Simulation summary

Task: estimate the DFT (r2SCAN) result for the (100) surface of Nb₂TaSi₂ (space group P4/mbm, tetragonal) (d_slab = 10.0 Å).
Answer: calculated E_gap 0.00 eV